DFT results

Au2SnTe3 in #164 by r2SCAN+rVV10 → mean Bader basin volume (Au) 23.4 Å³, mean Bader basin volume (Sn) 22.9 Å³, mean Bader basin volume (Te) 28.3 Å³
Rb2KMg2Cl7 in I4/mmm by r2SCAN+rVV10 → mean Bader basin volume (Rb) 27.8 Å³, mean Bader basin volume (K) 21.7 Å³, mean Bader basin volume (Mg) 5.4 Å³, mean Bader basin volume (Cl) 32.0 Å³